Computed values

| formula | system | functional | remark | q$_{B}$(reacting Cu, TS) from Bader charge analysis [e] | q$_{B}$(reacting O, TS) from Bader charge analysis [e] | q$_{B}$(reacting H, TS) from Bader charge analysis [e] |
|---|---|---|---|---|---|---|
| clean Cu(111) | reaction OctPO3H2 → C8H18O3P* + H* (by O-H scission; OctPO3H2 = octylphosphonic acid), 1.48 nm² cell | r²SCAN+rVV10 | crowded by its periodic images | 0.16 | -1.43 | 0.12 |